Calculated properties

With HSE06 ΔSCF on r2SCAN geometries, we obtain for a hydroxyl's O at interstitial H (charge +1) in amorphous 10:1:1 indium-gallium-zinc oxide (remark: a learned potential made the glass; some sites aren't minima in HSE06; some sites include a lasting rearrangement of the glass) a 1σ of the O 1s CLS (N = 28 sites) of 0.40 eV. Calculations on the O atom (of those within 4 Å) whose 1s level changes most at an O vacancy holding one H (charge +1) in amorphous 5:1:3 indium-gallium-zinc oxide with HSE06 ΔSCF on r2SCAN geometries (remark: not checked against measurements; a learned potential made the glass; some sites aren't minima in HSE06; some sites include a lasting rearrangement of the glass) yield a 1σ of the O 1s CLS (N = 18 sites) of 0.38 eV.